Within PBE0-D3(BJ)//ωB97X-D3(BJ), the gas-phase ion-pair formation e⁻ + CF3CHFCHF2 → CHF2CHCF3⁺ (rearranged) + F⁻ + e⁻ (parent molecule: 1,1,1,2,3,3-hexafluoropropane) (remark: not checked against measurements) is found to have a thermochemical threshold Eth(0 K) of 10.40 eV.
RuO₄ on an amorphous HfO₂ film surface with [OH] = 6.7 nm⁻² (coverage 0.84 per nm², intact) was studied in r2SCAN+rVV10 (remark: not checked against measurements; the gap nearly closes, so it's sensitive to the cell and method; one small patch, and a learned potential made the glass), where its adsorption energy, defined as E(adsorbate/surface) − E(surface) − E(free adsorbate) equals -0.91 eV.
Within ωB97X-D3(BJ), gaseous AcOnBu⁻ (doublet, in loosely held pieces, anion of: butyl acetate) (remark: the ion is at best metastable) is found to have a Hirshfeld atomic charge of each O of -0.41 e and a Hirshfeld ρs per O atom of 0.00.
Within RPBE//rev-vdW-DF2, the surface dissociation step CHNH₂* + * → CHNH* + H* on Al/Ir-terminated IrAl(110) (remark: not checked against measurements) is found to have a reaction energy at infinite separation of the adsorbed species of 0.02 eV.
rutile-type TiO₂ with 2 substitutional Y on the Ti sublattice and 1 vacancy on the O sublattice per 8-formula-unit cell (lowest arrangement found, (101) film clamped to the lattice of MoO2, space group P1, the ideal rutile cell's axes) was studied in GGA-PBEsol (remark: not checked against measurements), where its unit cell parameter a equals 4.680 Å, its b equals 4.855 Å, its lattice parameter c equals 3.118 Å, its formula-unit volume equals 35.19 Å³ and its maximum deviation of the cell angles from 90° equals 6.6 °.
Within HSE, a H_N center in beta-Si₃N₄ (2c (on the threefold axis) N site, neutral, H relaxed off the site) (remark: its small supercell probably lowers the symmetry) is found to have a minimum hydrogen–silicon separation within the combined coordination environment of H and its starting site of 1.42 Å, a 2nd shortest H–Si distance, counting neighbors of H and of its unrelaxed position of 2.05 Å, a d(H–Si) for the 3rd closest Si neighboring H or its starting site of 2.14 Å, a minimum hydrogen–nitrogen separation within the combined coordination environment of H and its starting site of 2.40 Å and a H–N distance for the 2nd to 3rd nearest N atoms among the neighbors of H and of its initial site of 2.48 Å.
The (Si_In + N_O) complex in bixbyite In₂O₃ (charge +3, spin 1/2, on the In site with 6 O at a mean 2.19 Å, about C1 symmetry, nucleus: In with 6 O at 2.11 to 2.35 Å, 3.22 Å from the atom with the most spin) was studied in HSE (remark: the isotropic part lacks core polarization), where its principal ¹¹⁵In hyperfine coupling constant of smallest magnitude equals 35.1 MHz, its ¹¹⁵In A-tensor principal component (middle in magnitude) equals 35.4 MHz and its largest-magnitude principal component of the indium-115 hyperfine interaction equals 50.9 MHz.
Within RPBE//rev-vdW-DF2, the SiHCl* → SiCl* + H* step on ruthenium/silicon-terminated CsCl-type RuSi(110) is found to have a barrier height from the adsorbed reactant to the transition state of 0.37 eV.